K2C4O2S2·2H2O (P21/c, monoclinic) by r2SCAN+rVV10 => valence-band separation Ev1 − Ev2 0.10 eV
PbO (Imm2) by r2SCAN+rVV10 => valence-band separation Ev1 − Ev2 0.50 eV
Rb2NaAlO3 (C2/m, monoclinic) by DFT (r2SCAN) => valence-band separation Ev1 − Ev2 0.09 eV
C11H16N4O2S (P-1, triclinic) by r2SCAN+rVV10 => valence-band separation Ev1 − Ev2 0.15 eV